Computed values

methylated amorphous SiO$_2$ with 2.8 Si-CH$_3$/nm² and 1.4 OH/nm² (model of SiOCH), reaction O-H* + Ru(PhEt)(Et-chd) → O-Ru(PhEt)(Et-chd·H)* (Ru(PhEt)(Et-chd) = (1-ethyl-1,4-cyclohexadiene)(ethylbenzene)ruthenium) at a full inhibitor layer of (dimethylamino)trimethylsilane (bound by SiMe3(NMe2) + H* → SiC3H9* + C2H7N; 0.7 per nm²), 1.45 nm² cell, gas at 10 Pa | transition-state theory on optB88-vdW//r²SCAN+rVV10 (remark: not checked against measurements; a spectator ligand has slipped on or left its metal; crowded by its periodic images; one patch of a glass that a learned potential made; the slab may have a lower form; with estimated vibrations) | Arrhenius activation energy of the reaction from the adsorbed state at 250 °C: 1.99 eV | log10 of the rate constant from the adsorbed state in s⁻¹ at 250 °C: -6.5 | log10 of the forward rate per site in s⁻¹ at 250 °C, ignoring the reverse reaction: -12.0
amorphous Si3N4 with 4.3 NH2 and 4.3 NH per nm², reaction Ru(tmm)(CO)3 → Ru(tmm)(CO)2* + CO (Ru(tmm)(CO)3 = tricarbonyl(trimethylenemethane)ruthenium) at a full inhibitor layer of hexafluoroacetylacetone (enol) (bound by Hhfac + NH2* → C5HO2F6* + NH3; 1.7 per nm²), less one molecule per cell,, 1.16 nm² cell, gas at 10 Pa | transition-state theory on HSE06-D3(BJ)//r²SCAN+rVV10 (remark: not checked against measurements; an unconfirmed saddle; its edge-sharing tetrahedra may be unusually reactive; one patch of a glass that a learned potential made; the slab has a lower form; with estimated vibrations) | Arrhenius activation energy of the reaction from the adsorbed state at 250 °C: 1.89 eV | log10 of the rate constant from the adsorbed state in s⁻¹ at 250 °C: -4.8 | log10(k$_{rev}$/s⁻¹) at 250 °C: 5.4 | log10 of the reactive sticking probability at 250 °C: -15.5